formula; space group; case; functional; remark; result
VCoNiSi3; R3m, no. 160; uniaxial [0001] strain of +2.4%; DFT-LDA; -; calculated band gap Eg 0.00 eV
ZnSiN2 (zinc silicon nitride); P3m1, no. 156; -; PBE+D3(BJ); -; V/N 10.5 Å³ per atom
NiCuAl2; P4/mmm; -1% biaxial strain in the (001) plane; DFT (PBE); -; V/N 12.6 Å³ per atom
Pb2CGe; P-4m2, no. 115; -; PET-OMAD-S (machine-learned potential); -; V/N 24.5 Å³ per atom
CsCu2Br3; Cmcm, no. 63; ε = +1% along [010], all other strain components zero; PBE+D3(BJ); -; electron band mass 0.33 m_0
HfSnS4; P-3m1, no. 164; -; DFT-LDA; -; directionally averaged hole effective mass (harmonic mean) 0.666 m_0
Heusler VFe2Al; -; uniaxial [001] strain of -3%; DFT-LDA; -; lowest ω_opt(Γ) (< 0 if imaginary) 249.3 cm-1
ordered Sc0.5In0.5N; R-3m, no. 166; -3.6% biaxial strain parallel to (0001), zero out-of-plane strain; DFT-LDA; without LO-TO splitting; highest-frequency Γ mode without LO–TO splitting 657 cm-1